Computed values

Pt2Ta (space group I4/mmm), (110) slab, 9.5 Å film by r2SCAN meta-GGA => work function 4.9 eV
SrZrO3 (space group Pnma), Bi substituting for Zr, 1 in 8 by r2SCAN+D3(BJ) => substitution energy 8.7 eV
AlGa2InAs4 (space group P-42m), Pb(In) defect, 1 in 4 by r2SCAN meta-GGA => computed widest gap near the Fermi level 0.681 eV, computed gap between filled and empty levels 0.000 eV
Ta2ScLuO8 (space group C2) by DFT (PBEsol) => volume 11 Å³/atom
LaCoPoO6 (space group P312) by PBEsol+SOC (remark: doubtful) => hole mass (harmonic mean over directions) 2.834 m_e
Ba2NH (space group P-3m1), (11-20) slab, 9.6 Å film by HSE06 hybrid DFT => distance between the film's outermost nuclei 7.969 Å, shortest distance between two atoms 2.407 Å
TaSnSe2 (space group P63/mmc) by r2SCAN+SOC (remark: doubtful: it includes the strain energy of another functional's geometry) => formation energy -0.7 eV/atom
tetragonal Cr2CuO4 (space group I4_1/amd), Ni(Cu) defect, 1 in 4 by r2SCAN meta-GGA (remark: doubtful: the cells may differ in a second way, such as a distortion that only some of them made, so their differences needn't come from the stated change) => substitution energy 0.0 eV
Pd2Pt9Sb (space group P4/mmm), Ag(Pd) defect, 1 in 8 by r2SCAN meta-GGA => density of states within about 0.4 eV of the Fermi level 1.108 states/eV per atom
NbSrO3 (space group R-3c) by HSE06 hybrid DFT (remark: doubtful: it includes the strain energy of another functional's geometry) => formation energy -2.9 eV/atom
SrB6 (space group Pm-3m), (110) slab, 8.9 Å film by r2SCAN meta-GGA => work function 4.9 eV [measured: SrB6 (Pm-3m): work function 2.67 eV (thermionic emission)]
ordered Ge1.5Si1.5C (space group Pmm2), V(Si)^{0} defect (site 1 of 3), 32-atom cell, from the pure elements by DFT (PBEsol) => formation energy 0.0 eV
ordered Ta0.25Nb0.75W (space group Pmmm), Mo(W) defect (next to 8 Nb), 6.25% Mo by r2SCAN meta-GGA => density of states within about 0.4 eV of the Fermi level 0.745 states/eV per atom
InGa7P5As3 (space group Cm), neutral In-on-As antisite (site 2 of 3), 32-atom cell, from the pure elements by DFT (PBEsol) (remark: doubtful) => formation energy 2.1 eV
Y3Sb2Te (space group P-3m1) by PET-OMat-S (machine-learned potential) => shear modulus (Hill average) 31.83 GPa, Young's modulus (Hill average) 81.15 GPa, elastic constant C11 101.5 GPa, elastic constant C12 32.77 GPa, elastic constant C13 46.66 GPa, elastic constant C33 84.76 GPa
In5AgY (space group P4/mmm), Zn(In) defect (12-fold site), 1 in 20 by SCAN+rVV10 (remark: doubtful: it includes the strain energy of another functional's geometry) => substitution energy 0.3 eV
3R-AlCuO2, (11-20) slab, 10.0 Å film by PET-OMat-S (machine-learned potential) => surface energy 1.3 J/m2
Sr6ZnBi2 (space group P-62m) by r2SCAN meta-GGA => volume 39 Å³/atom
NiCuAl3 (space group R3m), (11-20) surface, 8.3 Å film by HSE06 hybrid DFT (remark: doubtful: it includes the strain energy of another functional's geometry) => surface energy 1.4 J/m2
ScSb5Se6Te3 (space group Cm), nanosheet, 1 layer by r2SCAN+rVV10 => computed band gap 1.1 eV
Ni5Sn (space group Cmmm) by DFT (PBEsol) => transverse speed of sound in a polycrystal 2.757 km/s, elastic Debye temperature 405.5 K, spin polarisation near the Fermi level -10.78 %
TiRuZn (space group I4mm), neutral Zn vacancy, 27-atom cell, from the pure elements by TM (remark: doubtful: it includes the strain energy of another functional's geometry) => formation energy 2.6 eV
ZrHfCN (space group I-4m2), (100) slab, 6.9 Å film by r2SCAN meta-GGA => work function 2.8 eV
MnTa3 (space group P4/mmm), (110) slab, 8.8 Å film by HISS+SOC => density of states within about 0.2 eV of the Fermi level 0.709 states/eV per atom